DFT results

RPBE on r²SCAN geometries run on Ta4N3 (#139), Cu diffusion via vacancies, ordered compound, not a random alloy, X_Ta–V_Ta pair (X = migrating atom) (remark: not checked against measurements; activation energies built on it missed their lab check) finished: in-plane migration barrier, (001) plane = 4.09 eV, upper bound on the migration barrier for three-dimensional diffusion = 4.54 eV, highest saddle-point energy for solute jumps, relative to the most stable solute–vacancy pair = 1.11 eV
LAK on r²SCAN geometries run on amorphous In2O3, In atom (bonded to 7 O; to 6 O without the defect; 3.66 Å from the defect) at an O vacancy (charge 0; the missing O was bonded to 4 In; nearest metals In at 1.6 Å, In at 1.8 Å, In at 2.4 Å, In at 2.5 Å and In at 3.7 Å) (remark: such values missed their lab check, which had only other elements; a learned potential made the glass) finished: ¹¹⁵In nuclear quadrupole coupling constant (C_Q) = -109 MHz
transition-state theory on rev-vdW-DF2//r²SCAN+rVV10 run on Si(111):H, reaction GaCl3(g) + H* → GaCl2* + HCl(g) (exchange with a surface group; the two bonds swap partners) at a surface Si atom, in-plane supercell area 1.15 nm² (remark: not checked against measurements) finished: log10[k(800 °C)/s⁻¹], starting from the adsorbed state = 7.3, log10[k(1000 °C)/s⁻¹], starting from the adsorbed state = 8.2
PBE0-D3(BJ) on r²SCAN+rVV10 geometries run on amorphous SiBCN with 8% H (modelled as Si28B24N54C8H10), reaction Si-N + H2O → Si-OH + H-N of one molecule with one Si-N bond, at one 1.86 Å bond picked for a low transition state, with the attacked Si bonded to 3 N and 1 C, and the leaving N to 3 Si at angles of 107° and 119° to the bond (remark: the glass is a bond-switching model; this glass's gap and easiest reactions may be those of defects) finished: calculated zone-center band gap of the bare supercell before adding the molecule = 4.30 eV, calculated E_g(Γ) of the cell in the reactant complex = 4.28 eV, calculated zone-center band gap of the transition-state supercell = 4.29 eV, calculated cell bandgap at the Γ point after the reaction = 4.36 eV